Calculated properties

Formula  Symmetry  Case  Method  Average distance between the defect N atom and 2 neighboring W atoms [angstrom]  Total magnetic moment (spin contribution) [μB]
tungstenite (WS2)  P63/mmc  nearest-neighbor Ta_W–N_S pair, 2H polytype, at the measured lattice, charge 0, Cs symmetry  r²SCAN  1.992  0